Crystal	Space group	System	Method	Remark	Result
Hg₂S₃Zn	Cmc2₁	-	DFT-r2SCAN	-	volume 23.6 Å³/atom
Y2MgN	P63/mmc	-	DFT-r2SCAN	the magnetic order is undecided	magnetic moment 0.26 μB/atom
CuGeP₃Si	Cm	-	r2SCAN+rVV10	-	theoretical band gap 0.00 eV
half-Heusler PdSnZr	-	-	DD-r2SCANH with spin-orbit coupling	-	theoretical band gap 0.70 eV
thiospinel CuPt₂S₄	-	temperature: 300	Boltzmann equation in r2SCAN	without scattering by electrons; metallic, and in good metals electrons carry most of the heat; the lattice part leaves out scattering by electrons, so may be too high	mean lattice thermal conductivity in r2SCAN at 300 K 8.7 W/(m K); lattice thermal conductivity in its worst direction at 300 K by the Boltzmann equation in r2SCAN 8.70 W/(m K); ratio of the best direction's lattice thermal conductivity to the worst's at 300 K by the Boltzmann equation in r2SCAN 1.00
La3Au3Bi4	I-43d	-	DFT-HSE06	-	lattice thermal conductivity in its best direction at 300 K by the Boltzmann equation in HSE06 1.57 W/(m K)
BaGeO₆Te	P-6c2	-	a fit to the RPA's screening (on r2SCAN's bands)	-	inverse range of the screening 1.38 Å⁻¹
SrCaLaBiO6	Pc	-	r2SCAN+rVV10	-	theoretical band gap 2.97 eV
TbGaO3	Pnma	-	r2SCAN+U	4f moments left out	magnetic moment 0.00 μB/atom
Cu₂S₃SeSiZn	Cm	-	DD-r2SCANH with spin-orbit coupling	-	theoretical band gap 2.48 eV
Ag2MgSiTe4	I-42m	temperature: 300	DFT-HSE06	-	lattice thermal conductivity in its best direction at 300 K by the Boltzmann equation in HSE06 1.52 W/(m K); mean lattice thermal conductivity with one isotope of each element at 300 K by the Boltzmann equation in HSE06 1.43 W/(m K); share of the heat-carrying phonons' scattering that is by four-phonon collisions at 300 K by the Boltzmann equation in HSE06 24.0 %; free path beyond which half of the heat is carried at 300 K by the Boltzmann equation in HSE06 44.1 nm; lattice thermal conductivity along a at 300 K by the Boltzmann equation in HSE06 1.52 W/(m K); lattice thermal conductivity along b at 300 K by the Boltzmann equation in HSE06 1.52 W/(m K)
AlCuHg₂Te₄	I-4	temperature: 300	r2SCAN+rVV10	-	lattice thermal conductivity in its best direction at 300 K by the Boltzmann equation in r2SCAN 1.25 W/(m K); mean lattice thermal conductivity with one isotope of each element at 300 K by the Boltzmann equation in r2SCAN 1.17 W/(m K); share of the heat-carrying phonons' scattering that is by four-phonon collisions at 300 K by the Boltzmann equation in r2SCAN 27.1 %; free path beyond which half of the heat is carried at 300 K by the Boltzmann equation in r2SCAN 98.5 nm; lattice thermal conductivity along a at 300 K by the Boltzmann equation in r2SCAN 1.12 W/(m K); lattice thermal conductivity along b at 300 K by the Boltzmann equation in r2SCAN 1.12 W/(m K)